## Ba3Sr3Mg2 in Immm, (100) surface, 8.9 Å film
r2SCAN results
E$_{vac}$ − E$_{F}$: 2.50 eV